NbWS$_4$ (P2/m, no. 10) by SCAN+rVV10 (remark: doubtful: it includes the strain energy of another functional's geometry) → energy of mixing from NbS2 and WS2 in the R-3m structure 5.313 meV/atom